Crystal, Symmetry, Case, Functional, Remark, Result
3-atom Ir nanocluster on a bare rutile TiO2(110) support, -, lowest-energy 3D or upright configuration, r2SCAN+rVV10, depends on the slab's thickness, closest Ir···Ir contact within the cluster 2.38 angstrom; shortest distance to a surface O atom 2.08 angstrom; total Bader charge of the cluster 0.47 e; Hirshfeld net spin population N↑ − N↓ of the cluster 2.9 μB; cluster–substrate binding energy excluding the relaxation of the detached cluster (positive = bound) 5.41 eV
hydroxylated monoclinic HfO2 (-111) facet with 2.3 terminal OH and 2.3 μ-OH groups per nm², -, "surface O atom (bonded to Hf, and to Hf of the adsorbate; level with the adsorbate-free surface's top heavy atom) beside the adsorbed product of the step (O)2Hf(NEtMe)2* + H2O → (O)2Hf(NEtMe)(OH)* + HNEtMe (earlier: Hf(NEtMe)4 binds at O-H and loses NEtMe as HNEtMe, then the grafted group loses NEtMe as HNEtMe to another O-H), surface concentration Γ = 0.76 nm⁻²", r2SCAN ΔSCF on r2SCAN+rVV10 geometries, "its lab check passed, but had no case like this; the product may have lower forms", "O 1s XPS peak position on a binding-energy scale zeroed at the adsorbate-free surface's vacuum level and calibrated with one measured line 534.60 eV; O 1s chemical shift referenced to the substrate's own O 1s line -0.60 eV; O 1s CLS in the initial-state approximation, relative to the substrate peak -0.70 eV; final-state contribution to the O 1s core-level shift relative to the substrate peak 0.10 eV"
non-crystalline InGaZnO4, -, "O atom (bonded to 2 Ga and 1 Zn; 2.49 Å from the defect) at an O vacancy holding two H (charge 0; as two H on metals; the missing O was bonded to 2 Ga and 1 Zn; nearest metals Ga at 1.9 Å, Zn at 2.1 Å, Ga at 2.5 Å, Ga at 3.1 Å and Zn at 3.4 Å)", LAK on r2SCAN geometries, such values missed their lab check; a learned potential made the glass, C_Q (e²qQ/h) of ¹⁷O 5.02 MHz
amorphous indium zinc oxide with an atomic In:Zn ratio of 1:1, -, "Zn atom (neighbours O at 2.04, 2.04, 2.04, 2.08 and 2.15 Å; nearest metal In at 2.99 Å), quenched structure 3, no defects", r²SCAN, not checked against measurements; a learned potential made the glass, Zn 1s XPS binding energy shift (initial-state approximation) referenced to the mean of all Zn sites in the defect-free film -0.14 eV
a-Si3N4 slab terminated by NH2 (4.3 nm⁻²) and NH (4.3 nm⁻²), -, "AsH3 adsorbed, 1.16 nm² surface unit cell", r2SCAN+rVV10, one patch of a glass that a learned potential made; the slab has a lower form, nearest-neighbor distance from the molecule's As to surface N 3.20 angstrom; adsorbate net charge from Bader analysis -0.01 e
amorphous SiO2 with 4.1 OH per nm², -, "etch step (*O)2SiF2 + HF(g) + H2O(g) → (*O)SiF3 + *OH + H2O(g) (HF breaking the Si-O back bond, with H2O as the proton's relay; once the site has reacted with 1 HF), at a site where one Si atom starts bonded to F at 1.57, F at 1.57, O at 1.61, O at 1.61 Å, 1.45 nm² cell", r2SCAN+rVV10, "not checked against measurements; one patch of a glass that a learned potential made; one site of one small amorphous model; the surface is metastable, as it has a lower form", "coadsorption energy of the two molecules before reaction (negative = bound) -1.41 eV; E_rxn, isolated reactants to isolated products -0.64 eV; ΔE_rxn (separated reactants → adsorbed products, before desorption) -1.42 eV; energy change on desorption of the gaseous product 0.78 eV"
gas-phase reaction Sb(NiPr2)3 → SbH(NiPr2)2 + iPrN=CMe2, -, -, PBE0-D3(BJ), not checked against measurements, one-step activation enthalpy at 298 K 211.6 kJ mol⁻¹; molar entropy of activation for one step at 298 K and 1 bar 5 J/(mol K)
reaction 2 RhCp(CO)2(g) + 11 AlH(CH3)2(g) → Rh2Al9(s) + 2 AlCp(g) + 5/2 C2H2(g) + 4 CO(g) + 2 H2(g) + 17 CH4(g), -, -, r2SCAN+rVV10//rev-vdW-DF2, "this method missed its lab check, putting depositions too far uphill", "ΔE_rxn (electronic) -9.94 eV; ΔG_rxn (200 °C, each gas at 1 bar) -15.21 eV; ΔG_rxn (300 °C, each gas at 1 bar) -16.40 eV; ΔG_rxn (400 °C, each gas at 1 bar) -17.54 eV"
gas-phase reaction TaHF4 → TaF4 + H, -, -, r2SCAN-D4//PBE0-D3(BJ), not checked against measurements, BDE_298 284.6 kJ mol⁻¹
clean Mo(110), -, "reaction Ru(chd)(CO)3 → Ru(chd)(CO)2* + CO* (Ru(chd)(CO)3 = tricarbonyl(1,3-cyclohexadiene)ruthenium), 1.12 nm² surface unit cell, gas-phase pressure of 10 Pa", transition-state theory on rev-vdW-DF2//r2SCAN+rVV10, "this method missed its lab check on sticking probabilities; the product can fall back, so it assumes a further step that takes 1 s", "log10 of the net rate per site in s⁻¹ at 150 °C, for this reaction in the absence of competing ones 1.6; log10 of the net rate per site in s⁻¹ at 250 °C, for this reaction in the absence of competing ones 1.4; log10 of the net rate per site in s⁻¹ at 350 °C, for this reaction in the absence of competing ones 1.3; log10 of the net rate per site in s⁻¹ at 450 °C, for this reaction in the absence of competing ones 1.2"
"thermal ALD of Ru on Ru(0001) from Ru(CH2CHCHCH2)(PhEt), then N2H4", -, "doses: 10 Pa for 2 s then 100 Pa for 10 s, with 5 s purges, PhEt: ethylbenzene", a mean-field microkinetic model on rev-vdW-DF2 (worse than guessing on published processes), "this model missed its lab check; the precursor already loosens a ligand as it lands; the model has no sink for the precursor's carbon, so any that stays limits growth; rests on which adsorbates are assumed to crowd each other; the precursor may go on decomposing, so the real window may end far lower; the film may be impure", "lowest deposition temperature within the ALD window, scanned from 50 to 400 °C 350 °C"
pair of neutral Ni and Hf atoms in vacuum, -, "pair energy minus the sum of the isolated-atom energies, lowest state found", scalar-relativistic PBE0, "not checked against measurements; lacks spin-orbit coupling, which matters here", interatomic potential at 1.6 Å 3.429 eV; interatomic potential at 1.8 Å -0.498 eV; interatomic potential at 2 Å -1.753 eV
gaseous RhH(CO)4, -, name: tetracarbonylhydridorhodium, ωB97X-D3(BJ), -, Hirshfeld charge of the rhodium atom 0.19 e; Hirshfeld charge of the hydrogen atom -0.06 e; lowest sum of C and O Hirshfeld charges within one carbonyl ligand -0.05 e; maximum Hirshfeld partial charge among the CO ligands 0.00 e
gas-phase dissociative ionization e⁻ + guan → (CH3)2NC(N)NCH(CH3)2⁺ (rearranged) + iPr + 2 e⁻, -, "parent molecule: the neutral radical of the N,N'-diisopropyl-2-dimethylamidoguanidinato ligand", r2SCAN-D4//ωB97X-D3(BJ), not checked against measurements, thermodynamic threshold energy at 0 K 7.67 eV
AsH3 on the fully Si–H terminated 4H-SiC(0001) surface, -, "not dissociated, surface concentration 1.02E14 cm-2", HSE06-D3//r2SCAN+rVV10, not checked against measurements, ΔE_ads (negative means binding) -0.23 eV
LiNi2P2, I4/mmm, r2SCAN structure, HSE06, -, average carrier speed at the Fermi level 6.22 ×10⁵ m/s
the gas-phase dissociative ionization e⁻ + SbOCl2 → SbCl2⁺ + O + 2 e⁻, -, -, PBE0-D3(BJ)//ωB97X-D3(BJ), not checked against measurements, thermodynamic threshold energy at 0 K 11.26 eV
amorphous indium gallium oxide with an atomic In:Ga ratio of 2:1, -, "O atom (bonded to 2 In and 1 Ga; 1.58 Å from the defect) at interstitial H (charge +1; as a hydroxyl; nearest metals In at 2.4 Å, In at 2.6 Å, In at 2.7 Å, In at 2.7 Å and Ga at 2.9 Å)", LAK on r2SCAN geometries, such values missed their lab check; a learned potential made the glass, C_Q (e²qQ/h) of ¹⁷O -2.61 MHz
otherwise uncovered germanium (001) surface with 2×1 periodicity, -, "reaction BH2* → BH* + H* (decomposition of an adsorbed fragment; the group's H moves to a surface Ge atom that is three or more bonds from its site, and its B atom bonds to a surface Ge atom that is two bonds from its site) at the two atoms of one dimer (Ge-BH2 and Ge-H), surface cell area 2.56 nm²", transition-state theory on rev-vdW-DF2//r2SCAN+rVV10, "r2SCAN+rVV10 missed its lab check on barriers; a state with two lone dangling bonds may have a lower, spin-polarized form; the surface rearranged as it relaxed", common logarithm of the reaction rate constant over the barrier (s⁻¹) at T = 300 °C -2.0; common logarithm of the reaction rate constant over the barrier (s⁻¹) at T = 400 °C 0.3; common logarithm of the reaction rate constant over the barrier (s⁻¹) at T = 500 °C 2.0
reaction Ta((CH3)3CN)(CH3NCH2)(N(CH3)2)2* → Ta((CH3)3CN)(N(CH3)2)2* + CH3NCH2* on Si-terminated TaSi2(10-12), -, -, harmonic transition-state theory on r2SCAN+rVV10//rev-vdW-DF2, the same calculation in rev-vdW-DF2 missed its lab check on barriers, "log10 of the rate constant of the forward reaction in s⁻¹ at 200 °C 3.1; log10 of the rate constant of the forward reaction in s⁻¹ at 300 °C 4.8; log10 of the rate constant of the forward reaction in s⁻¹ at 400 °C 5.9; log10 of the reverse rate constant in s⁻¹ at 300 °C, per site at unit coverages -5.8"
dissociation of adsorbed CCHCHCCHC into adsorbed CCHCHC and CHC on Si-terminated C49 TiSi2(021) (lattice parameters a < c < b), -, -, RPBE//rev-vdW-DF2, -, activation energy (Ea) relative to the adsorbed reactant state 1.43 eV
"SiF/IrSi(011), Si-terminated (axes b < a < c)", -, 1.57 nm² surface supercell, rev-vdW-DF2, not checked against measurements, "adlayer energy of formation normalized per adsorbate, 0.6 adsorbates per nm², reference gases HF, SiH4 and H2 -2.17 eV; adlayer energy of formation normalized per adsorbate, 2.5 adsorbates per nm², reference gases HF, SiH4 and H2 -2.44 eV; adlayer energy of formation normalized per adsorbate, 5.1 adsorbates per nm², reference gases HF, SiH4 and H2 -2.35 eV; adlayer energy of formation normalized per adsorbate, 5.7 adsorbates per nm², reference gases HF, SiH4 and H2 -2.23 eV; adlayer energy of formation normalized per adsorbate, 6.4 adsorbates per nm², reference gases HF, SiH4 and H2 -2.12 eV; adlayer energy of formation normalized per adsorbate, 7.6 adsorbates per nm², reference gases HF, SiH4 and H2 -1.94 eV"
"monoclinic ZrO2, space group P21/c, doped with scandium (6.25% of cation sites) and containing 1.56% compensating oxygen vacancies", -, "-1% biaxial strain relative to the polar phase's (001) plane, lowest-energy orientation for this phase, one Zr30Sc2O63 SQS cell", r²SCAN, not checked against measurements, calculated band gap Eg (counting any defect levels) 3.97 eV
HfRuSi, P-62m, r2SCAN lattice parameters and atomic positions, r²SCAN, -, "ballistic-limit conductance per cross-sectional area, current crossing the (0001) plane 0.812 ×10¹⁵ S/m²; ballistic-limit conductance per cross-sectional area, current crossing the (10-10) plane 0.218 ×10¹⁵ S/m²; ballistic-limit conductance per cross-sectional area, current crossing the (11-20) plane 0.215 ×10¹⁵ S/m²; ballistic-limit conductance per cross-sectional area, current crossing the (10-11) plane 0.709 ×10¹⁵ S/m²"